Simulation summary

According to LAK on r2SCAN geometries, β-Ga2O3:Mn (C2/m) with [Mn] = 1.6×10²¹ cm⁻³ (4.17% of the Ga sites) (r2SCAN cell dimensions of the dopant-free crystal, periodic neutral dopants on 6-coordinate sites with O ligands, local point group m, spin-orbit effects excluded) (remark: not checked against measurements; another form is close in energy, and other methods may prefer it; other states lie between the host-like edges) has a theoretical change in the band gap on doping (between the host-like band edges) of 0.102 eV.

According to harmonic transition-state theory on RPBE//rev-vdW-DF2, SiH4* decomposition to SiH3* and H* on the (321) face of molybdenum carrying 1.8 acetylacetonate groups per square nanometer (1.67 nm² cell, acac: acetylacetonate) (remark: the layer has a lower arrangement that the search missed) has a log10 of the backward rate constant in s⁻¹ (300 °C, per site at unit coverages) of -1.5 and a log10 of the reaction probability per collision from the gas (300 °C, if the layer doesn't block it) of 0.0.

At the DFT (r2SCAN) level, an O vacancy with added H near the interface of orthorhombic HfO2(100) on amorphous SiO2 (d = 0.7 Å from interface 1, in the o-HfO2 region) (remark: one site in one model; the same calculation in HSE06 missed its lab check) shows a transition level above valence band of orthorhombic HfO2 (+1/-1) of 4.73 eV.

At the optB88-vdW//rev-vdW-DF2 level, the reaction C2H2* → CHC* + H* on Ir(100) (remark: the same calculation in rev-vdW-DF2 missed its lab check) shows an activation barrier from the adsorbed reactant of 1.00 eV and an energy of the transition state relative to the gas-phase reactant of -2.55 eV.